r²SCAN+rVV10 gives In3Ir5S12 (C2/c) (no spin) a mean atomic volume of 20 Å³/atom. r²SCAN+rVV10 predicts that CsCu3Se2 (C2/m) has a mean atomic volume of 21 Å³/atom.